DFT results

NbTe2I2 [P-1], no spin by r²SCAN+rVV10 => calculated band-gap energy 0.63 eV
LiTeTl [P4/nmm, No. 129] by r²SCAN+rVV10 => calculated band-gap energy 1.15 eV